DFT results

PET-OMAD-S (machine-learned potential) run on Cd2Hg2ZnS5 (Cm) finished: lowest optical-branch frequency at the BZ center (negative for an imaginary mode) = 25.19 cm-1